The band of the bend of SiH bonded to three Si (2 modes per cell) at the reacting site after the step PH3(g) → PH2* + H* (at the two atoms of one dimer (bare Si and bare Si)) on clean, 2×1-reconstructed (001) face of silicon (simulation cell of 2.4 nm²) was studied in r²SCAN+rVV10 (remark: the product may have lower forms), where its harmonic band position averaged over modes with intensities as weights equals 622 cm⁻¹ and its harmonic band position after H → D exchange equals 458 cm⁻¹.
Within RPBE at r²SCAN's lattice, carbon substituting for silicon complexed with germanium substituting for silicon (C_{Si}–Ge_{Si}) in alpha-quartz silicon dioxide (No. 154) (charge 0, C1 symmetry, local vibrational mode: the 3rd highest of 5, in a phonon gap) (remark: its lab check passed, but had no case like this) is found to have a harmonic vibrational frequency of 918 cm⁻¹.